| compound | system | functional | remark | result |
|---|---|---|---|---|
| isolated slab with 6 metal-atom layers built from bulk ferroelectric Pca21 HfO₂ in the (010) orientation | c as the polar axis, uptake of 1 NH₃ per surface in a 26 Å² cell | r²SCAN+rVV10 | not checked against measurements | mean metal–ligand bond length of surface NH₃ species attached to 1 metal centre 2.30 angstrom; average Bader charge of surface NH₃ bonded to 1 cation 0.07 e; mean cation–O bond length for 2-coordinate O at the surface 2.00 angstrom; mean Bader charge of 2-coordinate oxygen at the surface -1.26 e; mean cation–O bond length for 4-coordinate O at the surface 2.21 angstrom; mean Bader charge of 4-coordinate oxygen at the surface -1.36 e |
| a free-standing (111) film of 5 cation layers cut from polar orthorhombic (Pca21) ZrO2 | polar axis c, with 1 NH3 taken up on each face per 46 Å² cell | r²SCAN+rVV10 | not checked against measurements | avg. NH₃–cation bond length (NH₃ bound to 1 cation, negative polar face) 2.33 angstrom; mean Bader charge on NH₃ bonded to 1 cation at the negative polar face 0.08 e; mean M–(μ_2-O) bond distance on the face with negative bound charge 2.02 angstrom; avg. O Bader charge (bound to 2 cations, negative polar face) -1.28 e; mean M–(μ_3-O) bond distance on the face with negative bound charge 2.15 angstrom; avg. O Bader charge (bound to 3 cations, negative polar face) -1.34 e |
| a free-standing (101) film of 6 cation layers cut from rutile (P42/mnm) GeO2 | 2×1 cell, with 1 NH3 taken up on each face per 46 Å² cell | r²SCAN+rVV10 | not checked against measurements | mean metal–ligand bond length of surface NH₃ species attached to 1 metal centre 1.99 angstrom; average Bader charge of surface NH₃ bonded to 1 cation 0.18 e; mean cation–O bond length for 2-coordinate O at the surface 1.82 angstrom; mean Bader charge of 2-coordinate oxygen at the surface -1.24 e; mean cation–O bond length for 3-coordinate O at the surface 1.96 angstrom; mean Bader charge of 3-coordinate oxygen at the surface -1.26 e |
| (10-10) slab in vacuum with 6 cation layers cleaved from bulk wurtzite ZnO (space group P6_3mc) | 2×1 slab, coverage of 1 NH₃ per 34 Å² on each face | r²SCAN+rVV10 | not checked against measurements; sensitive to the arrangement of H | average bond length of 1-fold cation-coordinated NH₃ at the termination with the higher vacuum level 2.06 angstrom; average Bader charge of NH₃ bonded to 1 cation on the surface with the higher vacuum level 0.09 e; avg. O bond length (O CN = 3, higher-E_vac side) 1.92 angstrom; average Bader charge of 3-fold cation-coordinated oxygen at the higher-vacuum-level surface -1.25 e; avg. O bond length (O CN = 4, higher-E_vac side) 1.97 angstrom; average Bader charge of 4-fold cation-coordinated oxygen at the higher-vacuum-level surface -1.26 e |
| a free-standing (100) film of 6 cation layers cut from rutile (P42/mnm) SnO2 | 2×1 cell, with 1 NH3 taken up on each face per 30 Å² cell | r²SCAN+rVV10 | not checked against measurements | mean metal–ligand bond length of surface NH₃ species attached to 1 metal centre 2.22 angstrom; average Bader charge of surface NH₃ bonded to 1 cation 0.14 e; mean cation–O bond length for 2-coordinate O at the surface 2.03 angstrom; mean Bader charge of 2-coordinate oxygen at the surface -1.24 e; mean cation–O bond length for 3-coordinate O at the surface 2.09 angstrom; mean Bader charge of 3-coordinate oxygen at the surface -1.29 e |